PBEsol run on amorphous SiO2 surface with 4.1 OH groups per nm², band of the Si-Cl stretch of Cl bonded to Si (one mode per cell) at the reacting site after the step O-H* + SiMe3Cl → O-SiMe2Cl* + CH4, 1.5 nm² cell (remark: one small patch, and a learned potential made the glass; the product may have lower forms) finished: mean length of the stretching bonds = 2.107 Å